First-principles data

| Crystal | System | Theory | Remark | Shortest Cu-Al distance [Å] | Shortest Cu-Cu distance [Å] | Bader charge of the Cu solute [e] | Expansion normal to the boundary, relative to the clean one [Å] |
|---|---|---|---|---|---|---|---|
| Cu substituting for Al at the Σ5 (310)[001] symmetric tilt grain boundary in θ-CuAl2 | with 2.2 solute atoms per square nanometre | r2SCAN | may include another fault beside the boundary | 2.44 | 2.49 | -1.53 | -0.17 |